Simulation summary

At the r²SCAN level, rhombohedral Co2Pd3 [R-3m] shows a bulk modulus B0 of 175 GPa. According to r²SCAN+U, monoclinic La2Ni2O5 [C2/c] has a mass per unit volume of 6.89 g/cc and an energy above the lowest-energy combination of other phases of 92 meV per atom. According to r²SCAN+rVV10, orthorhombic NiSi2S5 [Cmcm] has a net magnetization of 0.00 μB per atom. At the r²SCAN level, orthorhombic TiPt6Cu5 [Cmmm] shows a modulus of elasticity in shear of 76 GPa and a tensile modulus of 205 GPa. According to r²SCAN, cubic Cu3Ge [Fm-3m] has a mass per unit volume of 8.78 g/cc, a cohesive energy of the solid of 3.82 eV atom⁻¹ and a DOS at the Fermi level of 0.22 per eV per atom. According to r²SCAN, the (110) surface of SnNbO3F [Pna21] has an ionization energy of 6.07 eV. At the r²SCAN+rVV10 level, triclinic Y2TaS5 [P-1] shows a mass per unit volume of 4.57 g/cc, an energy above the lowest-energy combination of other phases of 63 meV per atom and a cohesive energy of the solid of 5.96 eV atom⁻¹. According to r²SCAN, Na2Mn2GeO5 [Pnma] has a mass per unit volume of 3.93 g/cc, an energy above the lowest-energy combination of other phases of 91 meV per atom and a cohesive energy of the solid of 4.53 eV atom⁻¹.